DFT results

According to r²SCAN on HSE06 geometries, substitutional Li on the Al site complexed with substitutional Mg on the Al site in wurtzite aluminium nitride [P6_3mc, no. 186] (charge 0, spin 3/2, about Cs symmetry, nucleus: N with 3 Al at 1.86 to 1.87 Å and 1 Li at 2.03 Å, 3.08 Å from the atom with the most spin) has a ¹⁴N quadrupole coupling constant e²qQ/h of 1.01 MHz and a Voronoi spin population of the atom of 0.234 electrons.